Simulation summary

Within HSE06, LiSbTe2 (R-3m) is found to have a theoretical Eg^dir of 1.18 eV and a bandgap calculated with spin–orbit coupling (SOC) of 0.84 eV. tetragonal MgAl2SnAs4 (I-4, No. 82) was studied in HSE06, where its theoretical Eg^dir equals 1.47 eV.